formula	symmetry	functional	ΔE_mix vs. P4/nmm BaNaSeF and P4/nmm BaNaSF [meV atom⁻¹]
Na4Ba4SeS3F4	I4mm	DFT (r2SCAN)	2.442
Na4Ba4Se3SF4	I4mm	hybrid DFT (HSE06)	2.181